First-principles data

Calculations on La2 Rh1 (R-3m, rhombohedral) with PET-MAD-S 1.6 (machine-learned potential) yield a bulk elastic modulus of 38 GPa.
With r²SCAN+D3(BJ), we obtain for Br3 I1 Pd2 Te2 (Pm, monoclinic) a frequency of the highest optical mode at Γ in the computed cell of 218.8 cm-1.
With PET-OMat-S (machine-learned potential), we obtain for CrCo3 (Pm-3m) (remark: without LO-TO splitting) a highest Γ-point phonon frequency of 243 cm-1.
With MN15-L, we obtain for As1 B2 P1 (R3m, rhombohedral) (1 + 1 superlattice) a calculated bandgap of 1.27 eV.
With optB88-vdW, we obtain for Hf1 N1 Ta2 (P4/nmm, tetragonal) an electronic density of states near the Fermi level (within about 0.2 eV) of 0.681 states/eV per atom.
Calculations on Bi1 Cu3 Se4 (C2/m, monoclinic) with DFT-HSE06 yield an electronic density of states near the Fermi level (within about 0.2 eV) of 0.314 states/eV per atom.
With HISS, we obtain for beta-Co2As2O7 (C2/m) (at 10 GPa) (remark: without LO-TO splitting) a highest Γ-point phonon frequency of 1130 cm-1.
With DFT-HSE06, we obtain for F6 Fr1 Pt1 (R-3m, rhombohedral) (-1% biaxial strain in the (0001) plane) (remark: doubtful: the cell isn't fully relaxed) a mean atomic volume of 20.4 Å³ per atom.
With DFT-HSE06, we obtain for Al1 As2 Ga3 Sb2 (P3m1, trigonal) (-1% biaxial strain in the (11-20) plane) a calculated minimum direct band gap of 0.183 eV.
With PET-OMat-S (machine-learned potential), we obtain for Al4 In1 P4 Sb1 (R3m, rhombohedral) (+3% uniaxial strain along [11-20]) a mean atomic volume of 23.9 Å³ per atom.
Calculations on As2 Ga2 In1 P1 (P3m1, trigonal) with DFT-PBEsol yield a softest optical mode frequency at q = 0 (negative if unstable) of 43.57 cm-1, an average lattice thermal conductivity at room temperature of 15.75 W/m-K, a κph(300 K) perpendicular to the c axis of 17.09 W/m-K, a c-axis lattice thermal conductivity at room temperature of 13.06 W/m-K and an average lattice thermal conductivity of the isotopically pure crystal at room temperature of 15.90 W/m-K.
Calculations on Al1 As1 C2 Hf4 (P-6m2, hexagonal) with MACE-MPA-0 (machine-learned potential) yield a bulk elastic modulus of 147 GPa.